{"formula": "SiO2(101) surface (α-cristobalite) bearing 4.9 OH/nm² as single silanols", "case": "reaction O-Co(C5H5)* + MeOH → O-Co(OMe)* + CpH (co-reactant's ligand exchange; following O-H* + CoCp2 → O-Co(C5H5)* + CpH; the grafted Co is bonded to one O and one OH of the surface), surface supercell of 1.63 nm²", "xc": "transition-state theory on ωB97M-V//r2SCAN+rVV10", "remark": "r2SCAN+rVV10 missed its lab check on barriers; a spin crossing wasn't calculated; the products lie above the transition state; the reference surface isn't in its lowest form; the reference surface relaxed to a lower form", "log10 of the rate of crossing the barrier in s⁻¹ (from the gas at 1 Torr, per free site, 100 °C)": -1.9, "log10 of the rate of crossing the barrier in s⁻¹ (from the gas at 1 Torr, per free site, 200 °C)": -1.4, "log10 of the rate of crossing the barrier in s⁻¹ (from the gas at 1 Torr, per free site, 300 °C)": -1.0, "log10 of the rate of crossing the barrier in s⁻¹ (from the gas at 1 Torr, per free site, 400 °C)": -0.7}